Within PBEsol, AsNbO<sub>4</sub> (space group Pnna) (remark: doubtful: it includes the strain energy of another functional's geometry) is found to have a formation energy of -2.0 eV per atom.

rhombohedral BiAlO<sub>3</sub> (space group R3c) (-2.25% equibiaxial strain in (0001), other strain components zero) was studied in LDA, where its mean electron effective mass equals 0.34 electron masses.

Within r²SCAN+rVV10, TaPtS<sub>2</sub>Se<sub>2</sub> (space group C2/m) is found to have a mean distance from the Ta site to its 6 nearest neighbours of 2.541 Å.

Within PET-OMat-S (machine-learned potential), Ta<sub>3</sub>NbC<sub>2</sub>N<sub>2</sub> (space group P3m1) is found to have a formation energy of -0.4 eV per atom.

Within PBEsol, Y<sub>2</sub>TaNbO<sub>8</sub> (space group P-4m2) (biaxially strained by -0.5% in the (100) plane) is found to have a calculated band gap of 1.9 eV.

cubic K<sub>3</sub>Bi (space group Fm-3m) (+1% [110] uniaxial strain) was studied in r2SCAN, where its lowest optical phonon at the zone centre (negative if imaginary) equals 53.65 cm⁻¹.

Within LDA, PdNi<sub>3</sub>Ge<sub>4</sub> (space group Pm) is found to have a density of states within about 0.2 eV of the Fermi level of 0.326 states/eV per atom.

Within HSE06@PBE, Ca<sub>2</sub>HfO<sub>4</sub> (space group Pbam) is found to have a calculated band gap of 5.6 eV.

Within PBE+D3(BJ), HfSnS<sub>2</sub>Se<sub>2</sub> (space group Pm) is found to have a volume of 24 Å³ per atom.

Si<sub>6</sub>CGe<sub>5</sub> (space group P3m1) (biaxially strained by +1.6% in the (0001) plane) was studied in PBE, where its lattice constant a equals 3.907 Å, its lattice constant c equals 18.77 Å, its density equals 3.639 g/cm³, its mean distance to the nearest neighbour equals 2.316 Å, its shortest distance from Si to its first shell of neighbours equals 1.905 Å and its longest distance from Si to its first shell of neighbours equals 2.428 Å.

Within r2SCAN, CdHF (space group F-43m) is found to have a volume of 12 Å³ per atom.

Within PBE+D3(BJ), BiSbSTe2 (space group R3m) (+2.4% biaxial strain in the (0001) plane) is found to have a calculated smallest direct gap of 0.368 eV.